First-principles data

## monoclinic HfO$_2$, Cu at an interstitial site paired with an Y-for-Hf substitution (Cu$_\text{i}$–Y$_\text{Hf}$), charge -1, spin 1/2, about C1 symmetry, nucleus: Cu with 3 O at 1.94 to 2.19 Å and 4 Hf at 2.57 to 2.75 Å, part of the defect and with the most spin
DD-PBE0 on HSE06 geometries results
remark: transition-metal guests' couplings missed their lab check; this charge is never the stable one
⁶³Cu isotropic hyperfine constant: 2028 MHz
axial hyperfine parameter b of copper-63 (A∥ = a$_{iso}$ + 2b): 39.9 MHz